DFT results

formula	space group	method	result
tetragonal HfZrO4	#88	r²SCAN	mean phonon frequency (Hf) 146 cm-1; mean phonon frequency (Zr) 217 cm-1; mean phonon frequency (O) 453 cm-1
monoclinic Mg5CdO6	#12	r²SCAN	mean phonon frequency (Mg) 325 cm-1; mean phonon frequency (Cd) 159 cm-1; mean phonon frequency (O) 418 cm-1
A15 Ti3Sb	-	r²SCAN	mean phonon frequency (Ti) 200 cm-1; mean phonon frequency (Sb) 132 cm-1
hexagonal KZnAs	#194	r2SCAN+rVV10	mean phonon frequency (K) 116 cm-1; mean phonon frequency (Zn) 151 cm-1; mean phonon frequency (As) 146 cm-1
monoclinic Cu2MnSnTe3S	#8	r2SCAN+rVV10	mean phonon frequency (Cu) 120 cm-1; mean phonon frequency (Mn) 154 cm-1; mean phonon frequency (Sn) 129 cm-1; mean phonon frequency (Te) 112 cm-1; mean phonon frequency (S) 251 cm-1
triclinic PbSbF7	#2	r2SCAN+rVV10	mean phonon frequency (Pb) 70 cm-1; mean phonon frequency (Sb) 248 cm-1; mean phonon frequency (F) 312 cm-1
tetragonal Tl6SI4	#128	r2SCAN+rVV10	mean phonon frequency (Tl) 44 cm-1; mean phonon frequency (S) 168 cm-1; mean phonon frequency (I) 62 cm-1
quartz-type BPO4	#152	r²SCAN	mean phonon frequency (B) 825 cm-1; mean phonon frequency (P) 671 cm-1; mean phonon frequency (O) 587 cm-1
monoclinic C16H12FeN6S4	#14	r2SCAN+rVV10	mean phonon frequency (Fe) 173 cm-1; mean phonon frequency (C) 825 cm-1; mean phonon frequency (N) 627 cm-1; mean phonon frequency (H) 1678 cm-1; mean phonon frequency (S) 233 cm-1
B2 YZn	Pm-3m	r²SCAN	mean phonon frequency (Y) 119 cm-1; mean phonon frequency (Zn) 108 cm-1
langasite Ba3Fe3NbSi2O14	-	r2SCAN+U	mean phonon frequency (Ba) 101 cm-1; mean phonon frequency (Fe) 267 cm-1; mean phonon frequency (Nb) 228 cm-1; mean phonon frequency (Si) 576 cm-1; mean phonon frequency (O) 437 cm-1
CdI2-type CoO2	-	r2SCAN+U+rVV10	mean phonon frequency (Co) 348 cm-1; mean phonon frequency (O) 510 cm-1
orthorhombic Cs2Se3	#36	r2SCAN+rVV10	mean phonon frequency (Cs) 58 cm-1; mean phonon frequency (Se) 117 cm-1
hexagonal Zn2Cr3O8	#186	r2SCAN+U	mean phonon frequency (Zn) 180 cm-1; mean phonon frequency (Cr) 318 cm-1; mean phonon frequency (O) 465 cm-1
tetragonal BaMg2Hf2O7	#139	r²SCAN	mean phonon frequency (Ba) 98 cm-1; mean phonon frequency (Mg) 315 cm-1; mean phonon frequency (Hf) 167 cm-1; mean phonon frequency (O) 410 cm-1
PtSe4	P21/c	r2SCAN+rVV10	mean phonon frequency 151 cm-1; Debye temperature of the mean phonon frequency 290 K; widest phonon gap 7 cm-1; zero point energy 28.1 meV/atom; isochoric specific heat at 298 K 0.232 J/(g K)
monoclinic Ac2(CN2)S2	#12	r²SCAN	mean phonon frequency (Ac) 90 cm-1; mean phonon frequency (C) 846 cm-1; mean phonon frequency (N) 548 cm-1; mean phonon frequency (S) 212 cm-1
cubic RuSe2	-	r²SCAN	mean phonon frequency (Ru) 206 cm-1; mean phonon frequency (Se) 206 cm-1
rhombohedral Al4C3	-	r²SCAN	mean phonon frequency (Al) 366 cm-1; mean phonon frequency (C) 623 cm-1
monoclinic KGaCr2O8	#12	r²SCAN	mean phonon frequency (K) 106 cm-1; mean phonon frequency (Ga) 217 cm-1; mean phonon frequency (Cr) 455 cm-1; mean phonon frequency (O) 450 cm-1
Na3AlF6	P21/c	r²SCAN	mean phonon frequency (Na) 199 cm-1; mean phonon frequency (Al) 467 cm-1; mean phonon frequency (F) 304 cm-1
rhombohedral Sr2FeRhO6	#148	r2SCAN+U	mean phonon frequency (Sr) 123 cm-1; mean phonon frequency (Fe) 233 cm-1; mean phonon frequency (Rh) 273 cm-1; mean phonon frequency (O) 377 cm-1
spinel MnFe2O4	Fd-3m	r2SCAN+U	mean phonon frequency (Mn) 212 cm-1; mean phonon frequency (Fe) 241 cm-1; mean phonon frequency (O) 429 cm-1
monoclinic LiLa2TaO6	#14	r²SCAN	mean phonon frequency (Li) 302 cm-1; mean phonon frequency (La) 128 cm-1; mean phonon frequency (Ta) 177 cm-1; mean phonon frequency (O) 397 cm-1
Ti3Si2	P4/mbm	r²SCAN	mean phonon frequency (Ti) 240 cm-1; mean phonon frequency (Si) 332 cm-1
Ca2SiSe4	Pnma	r2SCAN+rVV10	mean phonon frequency (Ca) 173 cm-1; mean phonon frequency (Si) 367 cm-1; mean phonon frequency (Se) 136 cm-1
orthorhombic Mg2VO3	#71	r2SCAN+U	mean phonon frequency (Mg) 340 cm-1; mean phonon frequency (V) 279 cm-1; mean phonon frequency (O) 444 cm-1
orthorhombic TiCoP	#62	r²SCAN	mean phonon frequency 287 cm-1; Debye temperature of the mean phonon frequency 550 K; widest phonon gap 68 cm-1; zero point energy 53.3 meV/atom; isochoric specific heat at 298 K 0.459 J/(g K)
arsenopyrite (FeAsS)	-	r²SCAN	mean phonon frequency (Fe) 295 cm-1; mean phonon frequency (As) 203 cm-1; mean phonon frequency (S) 352 cm-1
orthorhombic PbVO3Cl	#62	r2SCAN+rVV10	mean phonon frequency (Pb) 62 cm-1; mean phonon frequency (V) 368 cm-1; mean phonon frequency (O) 434 cm-1; mean phonon frequency (Cl) 167 cm-1
3R-AgFeO2	-	r2SCAN+U	mean phonon frequency (Ag) 119 cm-1; mean phonon frequency (Fe) 239 cm-1; mean phonon frequency (O) 433 cm-1
columbite-type MnTa2O6	-	r2SCAN+U	mean phonon frequency (Mn) 187 cm-1; mean phonon frequency (Ta) 181 cm-1; mean phonon frequency (O) 461 cm-1